First-principles data

1. Mg(N3)2 (Pnnm): r²SCAN calculated density 1.87 g/cm3, decomposition energy ΔEd (compound minus competing phases) 249 meV atom⁻¹, cohesive energy 4.33 eV/atom
2. NaAlSi2C3 (P6_3/mmc): r2SCAN+rVV10 calculated density 2.97 g/cm3, decomposition energy ΔEd (compound minus competing phases) 157 meV atom⁻¹, cohesive energy 5.46 eV/atom